[DFT-PBEsol] beta-silver orthomolybdate: formation enthalpy = -1.2 eV atom⁻¹ [experiment: formation enthalpy -206.6 kcal/mol (298 K)]
[DFT-HSE06] SrMg2SnSi (I4mm, no. 107) (remark: doubtful: it includes the strain energy of another functional's geometry): formation enthalpy = -0.4 eV atom⁻¹
[DFT (LDA)] Pb2Sn2S3Te (P-1, no. 2) (remark: doubtful: it includes the strain energy of another functional's geometry): formation enthalpy = -0.4 eV atom⁻¹
[DFT-PBEsol] Zn4CdS3Se2 (Immm, no. 71): formation enthalpy = -0.5 eV atom⁻¹
[DFT-r2SCAN] HfNbN2 (Pbcm): formation enthalpy = -1.6 eV atom⁻¹
[PET-OMAD-S+D3(BJ) (machine-learned potential)] Si3Ge2C3 (C2, no. 5): formation enthalpy = 0.2 eV atom⁻¹
[DFT-HSE06] Al2GeS (I-42d, no. 122) (remark: doubtful: it includes the strain energy of another functional's geometry): formation enthalpy = -0.5 eV atom⁻¹
[rMS-RPBEl] Mn2GeBr6 (C2/m, no. 12), two-dimensional structure, number of layers: 1 (remark: doubtful: it includes the strain energy of another functional's geometry): formation enthalpy = -0.8 eV atom⁻¹
[DFT-r2SCAN] Ca3WN3 (P63/m): formation enthalpy = -1.0 eV atom⁻¹
[TM] Fe12Ir2AlSn (P2/m, no. 10) (remark: doubtful: it includes the strain energy of another functional's geometry): formation enthalpy = -0.1 eV atom⁻¹
[PET-OMat-S (machine-learned potential)] Pt5Cu7 (P3m1, no. 156): formation enthalpy = -0.1 eV atom⁻¹
[DFT-HSE06] KSr2BiO5 (Immm): formation enthalpy = -1.9 eV atom⁻¹
[PET-OMAD-S (machine-learned potential)] PdAu2 (R-3m, no. 166): formation enthalpy = 0.0 eV atom⁻¹
[DFT-PBEsol] SnC3Si12 (Fmm2, no. 42): formation enthalpy = 0.3 eV atom⁻¹
[DFT-r2SCAN] Mg2GeSi2O8 (C2/m, no. 12): formation enthalpy = -2.7 eV atom⁻¹
[WC] YZr5Zn6 (Immm) (remark: doubtful: it includes the strain energy of another functional's geometry): formation enthalpy = -0.2 eV atom⁻¹
[optB88-vdW] ZrTi6Sb6 (P6/mmm, no. 191) (remark: doubtful: it includes the strain energy of another functional's geometry): formation enthalpy = -0.5 eV atom⁻¹
[DFT-PBEsol] Nb3Mo2CrC6 (C2/m, no. 12): formation enthalpy = -0.1 eV atom⁻¹
[DFT-HSE06] ordered Ba1.5Sr1.5Mg (Immm, no. 71) (remark: doubtful: it includes the strain energy of another functional's geometry): formation enthalpy = 0.0 eV atom⁻¹
[WC] KSrSb (P63/mmc, no. 194) (remark: doubtful: it includes the strain energy of another functional's geometry): formation enthalpy = -0.8 eV atom⁻¹
[DFT-HSE06] La2FeZnC (P4/mmm, no. 123): formation enthalpy = 0.1 eV atom⁻¹
[DFT-r2SCAN] HfTi2VSe8 (P2/m, no. 10) (remark: doubtful: it includes the strain energy of another functional's geometry): formation enthalpy = -1.2 eV atom⁻¹
[r2SCAN+D3(BJ)-ATM] Mg2Zn3O5 (C2): formation enthalpy = -2.1 eV atom⁻¹
[r2SCAN+D3(BJ)] Cd2In2O5 (R3m, no. 160) (remark: doubtful: it includes the strain energy of another functional's geometry): formation enthalpy = -1.5 eV atom⁻¹
[DFT (LDA)] La2Ir6Zn (P-3m1, no. 164) (remark: doubtful: it includes the strain energy of another functional's geometry): formation enthalpy = -0.3 eV atom⁻¹
[optPBE-vdW] Hg8Se3STe4 (C2, no. 5): formation enthalpy = -0.1 eV atom⁻¹
[rev-vdW-DF2] TaRu3Ge2 (P4/mmm, no. 123) (remark: doubtful: it includes the strain energy of another functional's geometry): formation enthalpy = -0.2 eV atom⁻¹
[DFT-r2SCAN] GaAl7Sb4As4 (Pmm2): formation enthalpy = -0.4 eV atom⁻¹
[r2SCAN+rVV10] HfZrTi2N4 (P4mm, no. 99): formation enthalpy = -2.0 eV atom⁻¹
[DFT-PBEsol] La6IrCo (R-3): formation enthalpy = -0.2 eV atom⁻¹
[DFT-r2SCAN] LiGaSeS (I212121, no. 24): formation enthalpy = -1.1 eV atom⁻¹
[DFT-PBEsol] CaHOF (Pmn21, no. 31): formation enthalpy = -2.7 eV atom⁻¹